First-principles data

Task: estimate the LDA result for the (100) surface of ThPd2Si2 [I4/mmm] (6.3 Å film).
Answer: density of states within about 0.2 eV of the Fermi level 0.582 states/eV per atom

Q: What does PBE give for the (1 1 0) surface plane of Heusler Au<sub>2</sub>InLu (9.8 Å film)?
A: The computed band gap is 0.00 eV.

Task: estimate the PBE result for the (1 0 0) surface plane of As<sub>2</sub>In<sub>3</sub>P [Imm2] (4.3 Å film).
Answer: electron affinity 3.46 eV

Task: estimate the PBEsol result for the (1 0 0) surface plane of AsNa [P2<sub>1</sub>2<sub>1</sub>2<sub>1</sub>] (5.9 Å film).
Answer: electron affinity 3.37 eV

Q: What does PET-OMat-S (machine-learned potential) give for the (0 1 0) surface plane of Co<sub>3</sub>NiSi<sub>2</sub> [P2<sub>1</sub>/m] (7.3 Å film)?
A: The surface energy is 2.28 J/m2.

Q: What does PBE+D3(BJ) give for HfS<sub>8</sub>Zr<sub>3</sub> [P-3m1]?
A: The volume is 21.8 Å³/atom.

Q: What does BLYP give for the (11-20) surface plane of CdMgSSe [P3m1] (4.2 Å film)?
A: The electron affinity is 3.08 eV.

Q: What does r2SCAN give for the (1 0 0) surface plane of MoSi<sub>6</sub>W<sub>2</sub> [C2/m] (11.7 Å film)?
A: The mean distance to the nearest neighbour is 2.543 Å, the distance between the film's outermost nuclei is 10.21 Å and the shortest distance between two atoms is 2.496 Å.

Task: estimate the PBE+D3(BJ) result for an ultrathin sheet of BiSbSeTe<sub>2</sub> [R3m] (2 layers).
Answer: mean distance to the nearest neighbour 2.975 Å, height between the outermost atoms 17.17 Å and mean spacing of the layers 9.840 Å

Q: What does PBEsol give for the (1 1 0) surface plane of rutile germanium dioxide [P4<sub>2</sub>/mnm] (12.5 Å film)?
A: The electron affinity is 6.42 eV.

Task: estimate the PBE result for the point defect Ta<sub>Sc</sub> (site 2 of 2) in CdInSc<sub>6</sub> [P-6m2] (1 in 18) (remark: doubtful: it includes the strain energy of another functional's geometry).
Answer: substitution energy 0.97 eV

Task: estimate the PBEsol result for HgSe<sub>2</sub>Zn [P3m1].
Answer: volume 25.5 Å³/atom